Simulation summary

a learned potential (on structures that it relaxed and DFT didn't) gives Ba$_{2}$Hf$_{7}$O$_{16}$ (space group R$\bar{3}$, #148) (ion: O, by: vacancy, directions: 3) an activation energy for oxygen migration in all three dimensions by the vacancy mechanism, from a machine-learned interatomic potential of 2.80 eV. a learned potential (on structures that it relaxed and DFT didn't) gives double perovskite Ba$_{2}$MnMoO$_{6}$ (space group Fm$\bar{3}$m, #225) (ion: O, by: vacancy, directions: 3) an activation energy for oxygen migration in all three dimensions by the vacancy mechanism, from a machine-learned interatomic potential of 1.33 eV.